DFT results

Formula  Space group  Method  Remark  Formation energy per atom [eV/atom]
Zn$_4$SSe$_2$Te  R3m, No. 160  DFT-LDA  -  -0.55
Ga$_5$NP$_4$  R3m, No. 160  r2SCAN+SOC  -  -0.39
Y2Ir2Li  Immm  DFT-LDA  doubtful: it includes the strain energy of another functional's geometry  -0.62
Ba2Ni2In  R-3m  DFT-LDA  doubtful: it includes the strain energy of another functional's geometry  -0.18
Li3CrMo2O6  C2/m  HSE  not the ground state; doubtful: it includes the strain energy of another functional's geometry  -2.01
Ir4P4TeS3  R3  DFT-LDA  -  -0.75
Pt$_2$Fe$_5$Pd  I4/mmm, No. 139  HSE  doubtful: it relaxed to a cell whose proportions differ from the given one's by over 8%  -0.39
Sc$_2$Al$_2$AsS$_3$  Imm2, No. 44  r2SCAN+rVV10  -  -1.25
TaInSeCl$_4$  C2, No. 5  r²SCAN  -  -1.27
TaV$_2$C$_3$  P$\bar{6}$m2, No. 187  SevenNet-l3i5 (machine-learned potential)  -  -0.25
Zr$_2$Ru$_3$Sn  P$\bar{3}$m1, No. 164  HSE  -  -0.87
MgZnSeS  Pna2$_1$, No. 33  PET-OMat-S+D3(BJ) (machine-learned potential)  -  -1.06